First-principles data

Compound, Symmetry, System, Functional, Remark, Result
[BF(OH)₃]⁻ + HF → [BF₂(OH)₂]⁻ + H₂O (in water), -, "in pure water, 1 M undissociated molecules, continuum solvation only", DLPNO-CCSD(T)/CBS//B3LYP-D4 plus ωB97M-V/SMD solvation, "ωB97M-V favors borates' fluorination far too much, to judge by measurements; the continuum hydrates HF too weakly", free energy of reaction ΔGr (T = 25 °C) -53.7 kJ/mol
beta-N₄Si₃, P6₃/m, "point defect Hᵢ, in the q = -1 charge state", HSE06 hybrid DFT, its small supercell probably lowers the symmetry, d(H–N) for the 6th nearest N atom 2.29 angstrom; bond-stretching force constant k between H and its 6th closest N atom 1.2 eV/Å²
gas-phase H₂ activation by IrCl(CO)₃ through oxidative addition to yield IrH₂Cl(CO)₃, -, -, r²SCAN-D4//ωB97X-D3(BJ), the same calculation in ωB97M-V missed its lab check on activation energies, 298 K activation enthalpy for the singlet channel measured from the separated-reactant asymptote 43.6 kJ/mol
4H-SiC, P63mc, "vacancy of Si, 4H polytype, charge -1, spin 3/2, on the hexagonal site of Si, about C3v symmetry, nucleus: Si with 4 C at 1.88 to 1.89 Å, 4.74 Å from the atom with the most spin, mean of 3 alike", r²SCAN on HSE06 geometries, the isotropic part lacks core polarization, isotropic hyperfine interaction with the ²⁹Si nucleus 0.68 MHz; anisotropic HF interaction constant b for ²⁹Si (defined by A∥ = a + 2b) -0.06 MHz